Computed values

Within LDA, AlZnSm₂ (Cmmm) is found to have an average DOS within approximately ±0.4 eV of the Fermi level of 4.366 states/eV per atom, a spin polarization near the Fermi level of 85.29 % and a largest local spin magnetic moment μ_spin of 5.640 Bohr magnetons. rock-salt ZnO (Fm-3m) was studied in HSE03, where its theoretical bandgap equals 2.41 eV. When ZnO (P63mc) is measured, the band gap is 3.37 eV (300 K). Within PBEsol, LiTaN2 (R-3m) is found to have a ΔEf of -1.17 eV per atom. LaSbAs (P-6m2) was studied in PBEsol (remark: doubtful), where its mean carrier speed at the Fermi energy equals 6.512 10⁵ m/s. GaPbTlBr₆ (P3) was studied in MGGAC (remark: doubtful), where its direction-averaged hole mass mh (harmonic mean) equals 2.059 mₑ. In₂CdZr (P4/mmm) was studied in MACE-MPA-0 (machine-learned potential), where its B0 equals 80 GPa. Within r²SCAN+rVV10+SOC, Sn3S2Se2Te2 (P3m1) is found to have a ΔEf of -0.33 eV per atom. K2Se (Fdd2) was studied in PET-OMat-S (machine-learned potential) (remark: without LO-TO splitting), where its highest phonon wavenumber at q = 0 (without LO–TO splitting) equals 149 cm-1.